Computed values

reaction Al(N(CH3)2)(Me-amd)* → Al(N(CH3)2)* + Me-amd* on Al-terminated NiAl(100), Me-amd: N,N'-dimethylacetamidinate by rev-vdW-DF2 (remark: this method puts whole depositions too far uphill) => reaction energy for separately adsorbed reactants and products -0.22 eV
a rearranged form of bare monoclinic ZrO2(001), after adsorbing 11.2 HCl per nm², 1.07 nm² cell by r2SCAN+rVV10 (remark: a rebuilt layer, which a real surface needn't reach; from a provisional projection) => pre-modification ⟨ICOHP(O–Zr)⟩ over unbroken backbonds of outward-displaced surface O coordinated by 2 added H -7.00 eV, ICOHP_avg of retained O–Zr back bonds following the modification step (lifted surface O coordinated by 2 introduced H) -2.73 eV
Ga2O3 with an amorphous structure, O atom (bonded to 3 Ga at 1.89 to 1.95 Å), melt-quench model no. 8, without defects by HSE06 on r2SCAN geometries (remark: such values missed their lab check; a learned potential made the glass) => NQCC C_Q for ¹⁷O 6.01 MHz
Zr-O bond breaking by F⁻(aq) in ZrO2 modeled as a Zr(OH)3-OZr(OH)3 cluster, 1 additional explicit water molecule(s), 1 M etchant, pathway starting with coordination of the new group to the metal by PBE0-D3(BJ)/SMD//B3LYP-D4 (remark: this method missed its lab check; includes the metal's uptake of water; the metal may hold too few waters; with so few waters the separated reactants lie too high, so the etchant seems too reactive; forms with a further bridge, which can be much lower, were left out) => relative Gibbs energy of the post-reaction complex (25 °C, separated reactants as zero) -35.6 kJ mol⁻¹
substitutional Co on Si sites at the (112)[1-10] symmetric tilt grain boundary of C11b-WSi2, solute swapped for a Si atom 2.8 Å from the plane of the boundary, one per 0.82 nm² of boundary area by DFT (r2SCAN) (remark: not checked against measurements) => energy of the segregated solute minus that of the solute on a substitutional site in bulk WSi2 -0.32 eV
CaF2-type CoSi2, Y on the Co site by DFT (PBEsol) (remark: not checked against measurements) => change in defect formation energy at -1.5% volumetric strain under hydrostatic deformation 385 meV, change in defect formation energy at +1.5% volumetric strain under hydrostatic deformation -383 meV, E_f(ε) − E_f(0) for biaxial strain ε = -2% in the (001) plane, most favorable orientation 282 meV, formation energy at -1% strain under [100] uniaxial stress relative to the unstrained crystal, energetically most favourable orientation 18 meV, formation energy at +1% strain under [100] uniaxial stress relative to the unstrained crystal, energetically most favourable orientation -94 meV
gas-phase protolysis Sc(Me-amd)Cp2 + N2H4 → Sc(NH2NH)Cp2 + HMe-amd, HMe-amd: N,N'-dimethylacetamidine, Me-amd: N,N'-dimethylacetamidinate by PW6B95-D3(BJ)//ωB97X-D3(BJ) (remark: the same calculation in ωB97M-V missed its lab check on transition metals' reaction enthalpies) => ΔH_rxn at 298 K 64.6 kJ mol⁻¹
acid hydrolysis of the Si–N bond in the silicon nitride cluster model Si(NHSiH3)(OH)2-NHSiH3 by H3O⁺ in aqueous solution, 3 additional explicit water molecules, 1 M etchant, associative mechanism by ωB97M-V/C-PCM//B3LYP-D4 (remark: this method missed its lab check) => Gibbs free energy of the first transition state (Si-O bond formation) relative to the separated reactants at 25 °C 37.1 kJ mol⁻¹, Gibbs energy of the third reaction intermediate (adduct) minus the summed Gibbs energies of the individual reactants at 25 °C 47.9 kJ mol⁻¹, ΔG(INT4) vs. separated reactants (adduct, 25 °C) -13.3 kJ mol⁻¹